DFT results

Rb5AuO2Te in P4/mmm, #123 by GGA-PBEsol -> electron effective mass m* 0.92 m_0
LiCuS in F-43m, #216 by mBJ -> electron effective mass m* 0.33 m_0
NbBiO5 in P4/n, #85 by r2SCAN+rVV10 -> electron effective mass m* 0.49 m_0
Pb3Zn3Te4Se2 in P1, #1 by optB88-vdW -> electron effective mass m* 0.24 m_0
Sr3BiBr3 in Pm-3m, #221 by r2SCAN+SOC -> electron effective mass m* 0.41 m_0
Ga2AlAs3 in C2221 by GGA-PBEsol -> electron effective mass m* 0.06 m_0
Ba2SrHf2O7 in I4/mmm by HISS+SOC -> electron effective mass m* 0.76 m_0
Si2ClF5 in I4mm, #107 by DFT-LDA (remark: doubtful: it relaxed to a cell whose proportions differ from the given one's by over 8%) -> electron effective mass m* 0.83 m_0
Sc4Y3N7 in R3m by r2SCAN meta-GGA -> electron effective mass m* 0.22 m_0
K2CdThS4 in P2/m by r2SCAN+D4 -> electron effective mass m* 0.78 m_0
SrCaCl2Br2 in P-1, #2 by GGA-PBEsol -> electron effective mass m* 0.36 m_0
Ba3Se2Te in P-3m1 by GGA-PBEsol -> electron effective mass m* 0.38 m_0
Rb2LuScS4 in P-3m1, #164 by r2SCAN meta-GGA -> electron effective mass m* 0.82 m_0
KNaCa2I2Br4 in Amm2 by r2SCAN+D4 (remark: doubtful) -> electron effective mass m* 0.40 m_0
La2Se3S in Imm2, #44 by MN12-L -> electron effective mass m* 0.66 m_0
ZrSeS4 in P2/m, #10 by r2SCAN+D3(BJ) -> electron effective mass m* 0.23 m_0
TlHF2 in R-3m by DFT-LDA -> electron effective mass m* 0.58 m_0
Ag3TaSe4 in P-43m, #215 by rMS-RPBEl (remark: doubtful) -> electron effective mass m* 0.50 m_0
OsHBr6 in C2/m, #12 by rVV10 (remark: doubtful: the gap is so narrow that the bands may be inverted) -> electron effective mass m* 1.74 m_0
YInSi2O7 in C2, #5 by GGA-PBEsol -> electron effective mass m* 0.46 m_0
AgCuHfSe3 in Cmcm by HSE06 hybrid DFT (remark: doubtful) -> electron effective mass m* 0.30 m_0
MgAsSe2Br in C2/m, #12 by mTASK -> electron effective mass m* 0.39 m_0
AuGaSSe in I212121 by r2SCAN meta-GGA -> electron effective mass m* 0.12 m_0
Ga4AlBN6 in R3, #146 by AM05 -> electron effective mass m* 0.27 m_0